DFT results

We ran HSE06 on r2SCAN geometries on an O atom (neighbours Zn at 2.04 Å (which has 4 O), Zn at 2.09 Å (4 O), Zn at 2.09 Å (4 O), In at 2.18 Å (5 O); 2.44 Å from the defect) at interstitial H (charge 0; as H on metal; nearest metals Zn at 1.7 Å, In at 2.2 Å, Zn at 2.5 Å, Ga at 2.8 Å and In at 3.1 Å) in low-density a-InGaZnO<sub>4</sub> model with ρ = 5.24 g·cm⁻³ (remark: a learned potential made the glass; the structure isn't a minimum in HSE06; this form is never the stable one in HSE06) and found that its s-like net spin within the atom's PAW radius is 0.006 electrons and its p spin population ρ<sub>p</sub> inside the atom's PAW sphere is 0.139 electrons.